DFT results

| Compound | Theory | Remark | Energy of reaction with all species adsorbed separately [eV] |
|---|---|---|---|
| HF* + * → F* + H* on Mo(321), with * a surface site | RPBE//rev-vdW-DF2 | not checked against measurements | -2.09 |
| Ru(C$_{2}$H$_{5}$)* → Ru(C$_{2}$H$_{4}$)* + H* on Ru(0001) | optB88-vdW//rev-vdW-DF2 | this method puts whole depositions too far uphill | -0.19 |